Task: estimate the PET-OMat-S (machine-learned potential) result for SrMgHg2In2 in P-3m1 (remark: doubtful: the cell is unstable against strain in DFT).
Answer: second-order elastic constant C11 54.96 GPa, second-order elastic constant C12 38.71 GPa, second-order elastic constant C13 21.17 GPa, second-order elastic constant C33 41.74 GPa and second-order elastic constant C44 0.21 GPa